Calculations on the reaction RuHF4* → RuF4* + H* on Ru(0001) with optB88-vdW//rev-vdW-DF2 (remark: this method puts whole depositions too far uphill) yield a ΔE_rxn (species adsorbed separately) of -0.43 eV.

With ωB97M-V//ωB97X-D3(BJ), we obtain for the gas-phase dissociation Ir(thd)(CO)2⁺ → Ir(thd)(CO)⁺ + CO (thd: 2,2,6,6-tetramethyl-3,5-heptanedionato) (remark: not checked against measurements; far from the other functionals; includes a large, rough spin-orbit shift) an energy of dissociation at 0 K of 2.22 eV.

Calculations on an O atom (bonded to 2 In, 1 Ga and 1 Zn; 2.96 Å from the defect) at interstitial H (charge -1; as H on metal; nearest metals Zn at 1.7 Å, Zn at 1.8 Å, Zn at 2.7 Å, Zn at 3.1 Å and Zn at 3.2 Å) in amorphous In-Ga-Zn-O (In:Ga:Zn = 5:1:6) with DFT (r2SCAN) (remark: not checked against measurements; a learned potential made the glass; usually not the lowest form at this charge; without the cell's charged background, about 0.2 eV higher per unit of positive charge; with the core hole its sign may differ) yield an initial-state O 1s core-level binding energy shift relative to the O average in the defect-free film of 0.61 eV and a change in the atom's initial-state O 1s binding energy on introducing the defect of -0.01 eV.

With HSE06 ΔSCF on r²SCAN+rVV10 geometries, we obtain for a surface O atom (bonded to 2 Si, and to Al of the adsorbate; 1.0 Å below the adsorbate-free surface's top heavy atom) beside reacted AlHMe2 (split into C2H6Al (on O) and H (on Si)) on amorphous SiO2 with 4.1 OH per nm² (coverage 0.69 per nm²) (remark: its lab check passed, but had no case like this; one small patch, and a learned potential made the glass; the surface is metastable, as it has a lower form; other products may be lower) an O 1s core ionization energy (relative to the vacuum level of the surface with no adsorbate, calibrated using one experimental peak) of 539.19 eV and a XPS chemical shift of O 1s from the substrate component of 1.02 eV.

Calculations on the C54 TiSi2(001) / 6.8 B atoms per nm² / C54 TiSi2(001) junction (listed from the bottom up, close-packed rows parallel, with a the shortest axis and c the longest) with DFT (r2SCAN) (remark: this method missed its lab check; an idealized interface; the parted faces rebuild; a lower structure may exist) yield a work of separation at the weakest cut of 3.19 J m-2.

Calculations on the aqueous cleavage of the Si-O bond of Si(OH)3-OH by water (helped by H3PO4) (3 further explicit waters, etchant at 1 mol/L, associative path) with LC-ωPBE-D3(BJ)/SMD//B3LYP-D4 (remark: this method missed its lab check; in ωB97M-V/SMD it lies below a neighboring minimum, so is no barrier from that side) yield a ΔG‡(TS1) relative to separated reactants (Si–O formation + 2 H transfers, 25 °C) of 75.2 kJ mol⁻¹, a relative Gibbs energy of TS2 (hydrogen transfer, 25 °C, separated reactants as zero) of 72.9 kJ mol⁻¹ and a Gibbs energy ΔG of the Si–O bond-breaking transition state TS3 at 25 °C referenced to infinitely separated reactants of 69.2 kJ mol⁻¹.

Calculations on an O atom (bonded to 3 In and 1 Ga at 2.11 to 2.17 Å) in InGaZnO₄ (amorphous, quench rate = 270 K/ps) (defect-free, quenched sample 4) with HSE06 on r²SCAN geometries (remark: such values missed their lab check; a learned potential made the glass) yield a ¹⁷O quadrupole coupling C_Q (eQV_zz/h) of -1.52 MHz.

Calculations on gaseous WOF4(OMe2) (name: (dimethyl ether)tetrafluorooxotungsten) with PBE0-D3(BJ)//ωB97X-D3(BJ) (remark: not checked against measurements) yield a vertical ionization energy of 11.29 eV, an adiabatic IP (cation fragments into a weakly bound complex) of 10.14 eV, a vertical first electron affinity of 1.17 eV, an adiabatic EA of 1.72 eV and a negative-ion vertical detachment energy of 2.42 eV.

Calculations on the gas-phase dissociative electron attachment e⁻ + ZnCl2(py) → ZnCl(py)⁻ (as loosely held pieces) + Cl (py: pyridine) with ωB97M-V//ωB97X-D3(BJ) (remark: not checked against measurements) yield a 0 K thermochemical threshold energy of 2.96 eV.

With transition-state theory on HSE06-D3(BJ)//r²SCAN+rVV10, we obtain for the reaction Ru(tmm)(CO)3 → Ru(tmm)(CO)2* + CO (Ru(tmm)(CO)3 = tricarbonyl(trimethylenemethane)ruthenium) at a full inhibitor layer of (dimethylamino)trimethylsilane (bound by SiMe3(NMe2) + H* → SiC3H9* + C2H7N; 2.5 per nm²), less one molecule per cell, on amorphous HfO2 with 6.7 OH per nm² (1.19 nm² cell, gas at 10 Pa) (remark: not checked against measurements; an unconfirmed saddle; one patch of a glass that a learned potential made; the top may be a constrained point on the way into the layer; with estimated vibrations) a log10 of the net rate per site in s⁻¹ at 150 °C, for this reaction in the absence of competing ones of -14.0, a log10 of the net rate per site in s⁻¹ at 250 °C, for this reaction in the absence of competing ones of -11.4 and a log10 of the net rate per site in s⁻¹ at 350 °C, for this reaction in the absence of competing ones of -9.6.

Calculations on the reactant complex for WCl₅ + cyclo[NHSiH₂NHSiH₂] → W(NHSiH₂NHSiH₂Cl)Cl₄ in the gas phase (doublet; second reactant: a molecular model of a silazane ring of two Si; surface modeled: silicon nitride) with ωB97X-D3(BJ) (remark: a structure keeps a stray imaginary mode) yield a S − S(separated reactants) at 298 K and 1 bar of -176.0 J/(mol K).

Calculations on the gas-phase dissociative electron attachment e⁻ + Ti(NH2)(NMe2)2 → Ti(NMe2)2⁻ + NH2 with ωB97M-V//ωB97X-D3(BJ) (remark: not checked against measurements) yield a 0 K thermochemical threshold energy of 3.74 eV.